a-SiO2 with 4.1 F/nm², reaction HfCl4 → HfCl3* + Cl* (opening one of the surface's Si-O bonds), 1.45 nm² periodic slab, gas held at 10 Pa / transition-state theory on HSE06-D3(BJ)//r²SCAN+rVV10 (remark: r2SCAN+rVV10 missed its lab check on sticking probabilities; one patch of a glass that a learned potential made; the slab has a lower form; with estimated vibrations) / log10 k_fwd (k_fwd in s⁻¹, adsorbed reactant) at 250 °C: 0.0
amorphous Si3N4 with 4.3 NH2 and 4.3 NH per nm², reaction N-H* + HfCpCl3 → N-Hf(C5H5)Cl2* + HCl (HfCpCl3 = trichloro(cyclopentadienyl)hafnium) at a full inhibitor layer of acetylacetone (enol) (bound by Hacac + NH2* → C5H7O2* + NH3; 3.4 per nm²), 1.16 nm² cell, gas at 10 Pa / transition-state theory on optB88-vdW//r²SCAN+rVV10 (remark: not checked against measurements; from a constrained structure, not a true saddle; its edge-sharing tetrahedra may be unusually reactive; one patch of a glass that a learned potential made; the slab has a lower form; with estimated vibrations) / log10 k_fwd (k_fwd in s⁻¹, adsorbed reactant) at 250 °C: -45.5